DFT results

Na2Th3As2O4 [I4/mmm] (temperature: 300) was studied in Boltzmann equation in PET-MAD, on a structure that the potential relaxed and DFT didn't, where its MLIP-BTE fraction of phonon thermal conductivity arising from intermode tunneling at room temperature equals 4 %, its MLIP-BTE ratio of four-phonon to total scattering for heat-conducting modes at room temperature equals 7 % and its κ-weighted median phonon MFP (MLIP, BTE, 300 K) equals 13.9 nm.
Within Boltzmann equation in PET-MAD, on a structure that the potential relaxed and DFT didn't, F4Hf [I41/amd] (temperature: 300) is found to have a MLIP-BTE fraction of phonon thermal conductivity arising from intermode tunneling at room temperature of 12 %, a MLIP-BTE ratio of four-phonon to total scattering for heat-conducting modes at room temperature of 21 % and a κ-weighted median phonon MFP (MLIP, BTE, 300 K) of 16.3 nm.
K2MgNi3O8 [R-3m] (temperature: 300) was studied in Boltzmann equation in PET-OMat, on a structure that the potential relaxed and DFT didn't, where its MLIP-BTE fraction of phonon thermal conductivity arising from intermode tunneling at room temperature equals 5 %, its MLIP-BTE ratio of four-phonon to total scattering for heat-conducting modes at room temperature equals 10 % and its κ-weighted median phonon MFP (MLIP, BTE, 300 K) equals 19.2 nm.
Within Boltzmann equation in PET-MAD, on a structure that the potential relaxed and DFT didn't, AgHg3O4Rb [P-42m] (temperature: 300) is found to have a MLIP-BTE fraction of phonon thermal conductivity arising from intermode tunneling at room temperature of 30 %, a MLIP-BTE ratio of four-phonon to total scattering for heat-conducting modes at room temperature of 19 % and a κ-weighted median phonon MFP (MLIP, BTE, 300 K) of 9.6 nm.
Lu6MoO12 [R-3] (temperature: 300) was studied in Boltzmann equation in PET-MAD, on a structure that the potential relaxed and DFT didn't, where its MLIP-BTE fraction of phonon thermal conductivity arising from intermode tunneling at room temperature equals 17 %, its MLIP-BTE ratio of four-phonon to total scattering for heat-conducting modes at room temperature equals 10 % and its κ-weighted median phonon MFP (MLIP, BTE, 300 K) equals 21.1 nm.
Within Boltzmann equation in PET-MAD, on a structure that the potential relaxed and DFT didn't, AlF6La [R-3] (temperature: 300) is found to have a MLIP-BTE fraction of phonon thermal conductivity arising from intermode tunneling at room temperature of 12 % and a MLIP-BTE ratio of four-phonon to total scattering for heat-conducting modes at room temperature of 11 %.
Within Boltzmann equation in PET-MAD, on a structure that the potential relaxed and DFT didn't, CuLa2Se4Tl [Cmcm] (temperature: 300) is found to have a MLIP-BTE fraction of phonon thermal conductivity arising from intermode tunneling at room temperature of 24 %, a MLIP-BTE ratio of four-phonon to total scattering for heat-conducting modes at room temperature of 24 % and a κ-weighted median phonon MFP (MLIP, BTE, 300 K) of 2.9 nm.
BiDy3Ge3S12 [R3c] (temperature: 300) was studied in Boltzmann equation in PET-OMat, on a structure that the potential relaxed and DFT didn't, where its MLIP-BTE fraction of phonon thermal conductivity arising from intermode tunneling at room temperature equals 68 %, its MLIP-BTE ratio of four-phonon to total scattering for heat-conducting modes at room temperature equals 10 % and its κ-weighted median phonon MFP (MLIP, BTE, 300 K) equals 1.0 nm.
Within Boltzmann equation in PET-MAD, on a structure that the potential relaxed and DFT didn't, O8Pd3Zn2 [C2/m] (temperature: 300) is found to have a MLIP-BTE fraction of phonon thermal conductivity arising from intermode tunneling at room temperature of 1 %, a MLIP-BTE ratio of four-phonon to total scattering for heat-conducting modes at room temperature of 7 % and a κ-weighted median phonon MFP (MLIP, BTE, 300 K) of 167.8 nm.
Within Boltzmann equation in PET-MAD, on a structure that the potential relaxed and DFT didn't, AuLa2RbTe4 [Cmcm] (temperature: 300) is found to have a MLIP-BTE fraction of phonon thermal conductivity arising from intermode tunneling at room temperature of 24 %, a MLIP-BTE ratio of four-phonon to total scattering for heat-conducting modes at room temperature of 20 % and a κ-weighted median phonon MFP (MLIP, BTE, 300 K) of 10.1 nm.
Within Boltzmann equation in PET-MAD, on a structure that the potential relaxed and DFT didn't, CuFO2Sr [Cmme] (temperature: 300) is found to have a MLIP-BTE fraction of phonon thermal conductivity arising from intermode tunneling at room temperature of 4 %, a MLIP-BTE ratio of four-phonon to total scattering for heat-conducting modes at room temperature of 9 % and a κ-weighted median phonon MFP (MLIP, BTE, 300 K) of 21.4 nm.
Cs2F4Mg [I4/mmm] (temperature: 300) was studied in Boltzmann equation in PET-MAD, on a structure that the potential relaxed and DFT didn't, where its MLIP-BTE fraction of phonon thermal conductivity arising from intermode tunneling at room temperature equals 9 %, its MLIP-BTE ratio of four-phonon to total scattering for heat-conducting modes at room temperature equals 10 % and its κ-weighted median phonon MFP (MLIP, BTE, 300 K) equals 12.4 nm.